Task: estimate the HSE06 result for La at the Zr position in monoclinic HZO (HfZrO4) (space group Pc) (polar orthorhombic phase, Hf and Zr in alternate (001) planes, charge 0, spin 1/2, about C1 symmetry, nucleus: Hf with 7 O at 2.01 to 2.34 Å, 2.08 Å from the atom with the most spin) (remark: a lower, rearranged state exists).
Answer: ∫(ρ↑ − ρ↓) dV over the atom's Voronoi cell -0.012 electrons, l = 0 projected spin population in the atom's PAW sphere -0.001 electrons, spin-up minus spin-down p occupation in the atom's PAW sphere -0.001 electrons and d-orbital spin population in the atom's PAW sphere -0.011 electrons

Q: What does B2GP-PLYP-D3(BJ)//ωB97X-D3(BJ) give for gaseous WCl5(SH) (name: pentachloro(sulfanyl)tungsten) (remark: not checked against measurements)?
A: The vertical ionisation energy (VIE) is 9.95 eV, the IE_ad is 9.13 eV, the EA_adiab is 3.83 eV and the first VDE of the corresponding monoanion is 3.96 eV.

Task: estimate the PBE0-D3(BJ)//ωB97X-D3(BJ) result for gaseous tBuBr (name: tert-butyl bromide).
Answer: vertical ionisation energy (VIE) 9.79 eV

Q: What does rev-vdW-DF2 give for SiF3N(CH3)2* → N(CH3)2* + SiF3* on Si-terminated NbSi2(10-12) (remark: this method missed its lab check; DFT didn't follow the whole path)?
A: The Ea from the adsorbed reactant is 0.56 eV and the transition-state level on the energy profile, with the gas-phase reactant as zero is -0.01 eV.